low-density a-InGaZnO4 model with ρ = 4.75 g·cm⁻³, In atom (neighbours O at 2.07, 2.15, 2.22, 2.22, 2.24 and 2.25 Å; nearest metal Zn at 2.99 Å; 6.53 Å from the defect) at interstitial H (charge 0; as a hydroxyl; nearest metals Ga at 2.4 Å, Zn at 2.6 Å, In at 2.7 Å, Ga at 3.2 Å and Zn at 3.2 Å) by LAK on r²SCAN geometries (remark: not checked against measurements; a learned potential made the glass; it may ionize in a larger cell; the isotropic part lacks core polarization) → isotropic ¹¹⁵In HFCC 90.0 MHz, ¹¹⁵In A-tensor principal value (smallest by absolute value) 89.0 MHz, ¹¹⁵In hyperfine interaction along the principal axis of second-strongest coupling 89.0 MHz, ¹¹⁵In A-tensor principal value (largest by absolute value) 91.0 MHz